Calculations on SnCd4Ca5 [P4/mmm, tetragonal] with r²SCAN yield a DOS within ~0.2 eV of EF of 0.569 states/eV per atom.

With GGA-PBEsol, we obtain for Pd3Zr [Pm-3m, cubic] (on the lattice of YPd3) a DOS within ~0.2 eV of EF of 0.531 states/eV per atom, a ⟨vF⟩ of 2.193 10⁵ m/s, a polycrystalline Poisson's ratio ν (Hill average) of 0.288, a polycrystalline longitudinal sound velocity of 4.779 km/s, a speed of sound (shear waves, polycrystal) of 2.607 km/s and a Debye temperature from elastic constants of 338.8 K.

Calculations on V2Nb7 [C2/m] (at 2 GPa) with HSE yield a DOS within ~0.2 eV of EF of 1.085 states/eV per atom.

Calculations on MnTa4 [I4/m, tetragonal] with r²SCAN yield a DOS within ~0.2 eV of EF of 0.784 states/eV per atom.

With rSCAN, we obtain for Cr2MoC [Cmcm, orthorhombic] a DOS within ~0.2 eV of EF of 0.707 states/eV per atom.

With LDA, we obtain for Ba2Cd2Sb2O [I4/mmm] (on the lattice of Ba2Sr2Sb2O) a DOS within ~0.2 eV of EF of 0.311 states/eV per atom.

Calculations on SnV2 [Cmcm, orthorhombic] (on the lattice of V2Al) with LDA yield a DOS within ~0.2 eV of EF of 0.606 states/eV per atom.

Calculations on AgPdY2 [Fm-3m, cubic] with HSEsol yield a DOS within ~0.2 eV of EF of 0.536 states/eV per atom and a ⟨vF⟩ of 7.309 10⁵ m/s.

Calculations on Ir2CoMoZr2Si3 [Amm2, orthorhombic] (on the lattice of Ti2MoCoIr2Si3) with GGA-PBEsol yield a DOS within ~0.2 eV of EF of 0.643 states/eV per atom.

With GGA-PBEsol, we obtain for Ti3Hf3Ge2Si [P-62m, hexagonal] a DOS within ~0.2 eV of EF of 0.499 states/eV per atom.

Calculations on Sc2Se [P-3m1, trigonal] with r2SCAN+rVV10 yield a DOS within ~0.2 eV of EF of 0.932 states/eV per atom.

With mBEEF, we obtain for Ru3Cr [Imm2, orthorhombic] a DOS within ~0.2 eV of EF of 0.940 states/eV per atom and a ⟨vF⟩ of 4.221 10⁵ m/s.

With GGA-PBEsol, we obtain for Ag2Cd3Pd4 [Immm, orthorhombic] a DOS within ~0.2 eV of EF of 0.326 states/eV per atom.

With mBEEF, we obtain for Ag3Ta [I4/mmm, tetragonal] (on the lattice of TaPd3) a DOS within ~0.2 eV of EF of 0.657 states/eV per atom and a ⟨vF⟩ of 3.648 10⁵ m/s.

With HSEsol+SOC, we obtain for Al2CuCo [Cmme, orthorhombic] a DOS within ~0.2 eV of EF of 0.067 states/eV per atom.

Calculations on La2NiCuSi4 [Amm2] with MN12-SX yield a DOS within ~0.2 eV of EF of 0.207 states/eV per atom.

In experiments on PtFe3 (ordered fcc, Pm-3m), the ordered moment is 2.7 μB (for Fe). With WC, we obtain for L12 PtFe3 (spins parallel) a DOS within ~0.2 eV of EF of 1.105 states/eV per atom, a ⟨vF⟩ of 3.187 10⁵ m/s, an electron spin polarization in an energy window around EF of -47.82 % and a highest spin moment of any atom of 2.653 μB.

Calculations on Zn3Ga2RuLu3 [P-62m, hexagonal] with r²SCAN yield a DOS within ~0.2 eV of EF of 0.807 states/eV per atom, an arithmetic mean of the Voigt and Reuss shear moduli of 38.62 GPa, a modulus of elasticity (Hill average) of 101.5 GPa, a single-crystal elastic constant C11 of 134.3 GPa, a single-crystal elastic constant C12 of 58.62 GPa and a single-crystal elastic constant C13 of 79.95 GPa.

With HSE, we obtain for PbS2 [P4/nmm] a DOS within ~0.2 eV of EF of 0.455 states/eV per atom.

Calculations on BiGd2O2 [I4/mmm, tetragonal] (+4.5% shear strain between [001] and [100]) with GGA-PBEsol yield a DOS within ~0.2 eV of EF of 0.140 states/eV per atom, an electron spin polarization in an energy window around EF of -10.77 %, a highest spin moment of any atom of 6.829 μB, a strain energy of 3.315 meV atom⁻¹ and a shear stress of 1.167 GPa.

With r²SCAN, we obtain for AuRuSc2 [Fm-3m, cubic] a DOS within ~0.2 eV of EF of 0.541 states/eV per atom, a ⟨vF⟩ of 6.075 10⁵ m/s, an arithmetic mean of the Voigt and Reuss shear moduli of 34.18 GPa, a modulus of elasticity (Hill average) of 94.68 GPa, a single-crystal elastic constant C11 of 159.5 GPa and a single-crystal elastic constant C12 of 125.9 GPa.

Calculations on PdIr4V5 [P4/mmm, tetragonal] (on the lattice of Nb5Ir4Pd) with optPBE-vdW yield a DOS within ~0.2 eV of EF of 1.378 states/eV per atom.

With N12, we obtain for Al2NbZr3C2 [P3m1, trigonal] a DOS within ~0.2 eV of EF of 0.370 states/eV per atom.

Calculations on Ga2AgAu2Ni3 [Amm2, orthorhombic] with GGA-PBEsol yield a DOS within ~0.2 eV of EF of 0.548 states/eV per atom.

With HSE, we obtain for Al3PtNb2 [R-3m, rhombohedral] a DOS within ~0.2 eV of EF of 0.377 states/eV per atom.

Calculations on MnB4 [Immm] (+3% shear strain between [001] and [100]) with GGA-PBEsol yield a DOS within ~0.2 eV of EF of 0.157 states/eV per atom, an electron spin polarization in an energy window around EF of -11.52 %, a highest spin moment of any atom of 0.553 μB, a strain energy of 4.940 meV atom⁻¹ and a shear stress of 7.290 GPa.

Calculations on In4CuSb4S [R3m, rhombohedral] (on the lattice of CdIn4Sb4S) with r²SCAN yield a DOS within ~0.2 eV of EF of 0.564 states/eV per atom.

With r2SCAN+D3(BJ), we obtain for ReW2SSe5 [Cm, monoclinic] a DOS within ~0.2 eV of EF of 0.429 states/eV per atom.

Calculations on Pt7Ir2 [P-31m, trigonal] with LDA (VWN) yield a DOS within ~0.2 eV of EF of 1.625 states/eV per atom.

Calculations on Pd3Ni4 [I4/mmm, tetragonal] (on the lattice of Ni4Ag3) with BEEF-vdW yield a DOS within ~0.2 eV of EF of 1.454 states/eV per atom, an electron spin polarization in an energy window around EF of -73.67 % and a highest spin moment of any atom of 0.798 μB.

With GGA-PBEsol, we obtain for AuLiTi [I4mm, tetragonal] (on the lattice of TiPdAu) a DOS within ~0.2 eV of EF of 0.753 states/eV per atom, a ⟨vF⟩ of 2.255 10⁵ m/s, an electron spin polarization in an energy window around EF of 26.05 % and a highest spin moment of any atom of 0.434 μB.

With HSE, we obtain for Hf2S3 [C2/m] a DOS within ~0.2 eV of EF of 0.336 states/eV per atom.